Computed values

Calculations on adsorbed Al(C2H5)2Cl on Al/Sc-terminated Al3Sc(111) with optB88-vdW//rev-vdW-DF2 (remark: the same calculation in rev-vdW-DF2 missed its lab check on binding energies) yield a G_ads (harmonic), 10 Pa, 200 °C of -0.42 eV, a G_ads (harmonic), 10 Pa, 300 °C of -0.15 eV and a G_ads (harmonic), 10 Pa, 400 °C of 0.13 eV.

With optB88-vdW//rev-vdW-DF2, we obtain for SiHBr3 adsorbed on Si-terminated tetragonal WSi2(112) (remark: the same calculation in rev-vdW-DF2 missed its lab check on binding energies) a G_ads (harmonic), 10 Pa, 200 °C of 0.67 eV, a G_ads (harmonic), 10 Pa, 300 °C of 0.92 eV and a G_ads (harmonic), 10 Pa, 400 °C of 1.17 eV.

With rev-vdW-DF2, we obtain for the CH2CH2CH2CH2CH2 ring adsorbed on Ru(10-11) (remark: this method missed its lab check on binding energies) a G_ads (harmonic), 10 Pa, 200 °C of 0.46 eV, a G_ads (harmonic), 10 Pa, 300 °C of 0.70 eV and a G_ads (harmonic), 10 Pa, 400 °C of 0.93 eV.

Calculations on CH3CH2CH2CH3 adsorbed on Ni(111) with rev-vdW-DF2 (remark: this method missed its lab check on binding energies) yield a G_ads (harmonic), 10 Pa, 200 °C of 0.65 eV, a G_ads (harmonic), 10 Pa, 300 °C of 0.87 eV and a G_ads (harmonic), 10 Pa, 400 °C of 1.10 eV.